First-principles data

Calculations on Ru4GeC3 (space group No. 160) with PET-MAD-S 1.6 (machine-learned potential) (remark: doubtful: it relaxed to a cell whose proportions differ from the given one's by over 8%; without LO-TO splitting) yield a highest-frequency Γ mode without LO–TO splitting of 698 cm⁻¹. Calculations on K3Cl2Br (space group No. 164) (+2% (0001) biaxial strain, out-of-plane dimension fixed) with CHGNet 0.3.0 (machine-learned potential) (remark: without LO-TO splitting) yield a highest-frequency Γ mode without LO–TO splitting of 101 cm⁻¹. Calculations on In2SeS (space group No. 11) with PBE+D3(BJ) (remark: without LO-TO splitting) yield a highest-frequency Γ mode without LO–TO splitting of 284 cm⁻¹. With MACE-MPA-0 (machine-learned potential), we obtain for Bi4O4SeTe (space group C2/m) (remark: without LO-TO splitting) a highest-frequency Γ mode without LO–TO splitting of 412 cm⁻¹. Calculations on MgCdSe2 (space group No. 160) (under biaxial strain of +0.5% in the (10-10) plane) with PBE (remark: without LO-TO splitting) yield a highest-frequency Γ mode without LO–TO splitting of 266 cm⁻¹. With MACE-MPA-0+D3(BJ) (machine-learned potential), we obtain for Y2InGaS6 (space group P-6m2) (remark: without LO-TO splitting) a highest-frequency Γ mode without LO–TO splitting of 361 cm⁻¹. With PET-OMat-S (machine-learned potential), we obtain for InAlSb2 (space group No. 156) (under +5.4% shear between [11-20] and [0001]) (remark: without LO-TO splitting) a highest-frequency Γ mode without LO–TO splitting of 288 cm⁻¹. Calculations on Mg3HgF8 (space group No. 12) with SevenNet-l3i5 (machine-learned potential) (remark: without LO-TO splitting) yield a highest-frequency Γ mode without LO–TO splitting of 468 cm⁻¹.